Simulation summary

| formula | symmetry | method | remark | squared Drude plasma energy (along a) [eV²] | squared Drude plasma energy (along b) [eV²] | squared Drude plasma energy (along c) [eV²] |
|---|---|---|---|---|---|---|
| B4Co2Mo | Immm | PBEsol | not checked against measurements | 14.8 | 20.1 | 10.9 |